DFT results

HSE06 hybrid DFT run on cubic ordered Ga0.25Al0.75P (P-43m, No. 215), In_{Ga} defect, chemically ordered alloy finished: only thermodynamically stable charge state = 0.00 e
LAK ΔSCF on r2SCAN geometries run on a-In–Ga–Zn–O with cation ratio In:Ga:Zn = 3:2:1, O atom (of a hydroxyl; neighbours Ga at 1.93 Å (which has 4 O), In at 2.15 Å (5 O), In at 2.52 Å (6 O); H at 0.996 Å; 1.0 Å from the defect) at an O vacancy holding two H (charge +2; as one H on metal and a hydroxyl; the missing O was bonded to 3 In and 1 Ga; nearest metals In at 2.1 Å, In at 2.2 Å, Ga at 2.4 Å, In at 2.4 Å and Ga at 3.7 Å) (remark: a learned potential made the glass; without the cell's charged background, about 0.2 eV higher per unit of positive charge) finished: ΔBE(O 1s) relative to the O mean in the defect-free film = 1.62 eV